crystal, space group, system, experiment, theory, result
Ruddlesden–Popper O7Sr3Ti2, No. 139, "ε_[110] = -0.8%, uniaxial", -, optB88-vdW, mean electron mass 0.63 electron masses
orthorhombic ordered VTa0.5Nb0.5O4, No. 21, ε_biax = -4.5% in the (001) plane, -, PBE, lattice constant a 5.260 Å; lattice constant b 9.395 Å; lattice constant c 5.771 Å; density 5.866 g/cm³; mean distance to the nearest neighbour 1.980 Å; shortest distance from O to its first shell of neighbours 1.976 Å
tetragonal Cu2Ge2Th, No. 129, -, -, PBEsol, computed band gap 0.0 eV
cubic cadmium selenide, No. 216, -, "band gap = 1.7 eV (zincblende, 300 K)", GW (G0W0 from PBE), computed band gap 1.4 eV
Ta3VS7Se, P3m1, -, -, PBE+D3(BJ), density 6.860 g/cm³; mean distance to the nearest neighbour 2.449 Å; lattice constant a 3.287 Å; lattice constant c 23.20 Å; mean distance from the V site to its 6 nearest neighbours 2.378 Å
monoclinic GeNiPtSi, No. 11, "-2.25% (100) biaxial strain, out-of-plane dimension fixed", -, PBE, "density of states within about 0.2 eV of the Fermi level 0.322 states/eV per atom; energy relative to the unstrained cell 16.45 meV/atom; mean in-plane stress, positive in tension -8.422 GPa"
monoclinic ordered Ge0.5625Si0.4375, No. 6, "+2.4% (100) biaxial strain, out-of-plane dimension fixed", -, Tersoff (force field), "energy relative to the unstrained cell 15.23 meV/atom; mean in-plane stress, positive in tension 4.503 GPa"
trigonal MoSSe, No. 164, -, -, PBE+D3(BJ), volume 18 Å³ per atom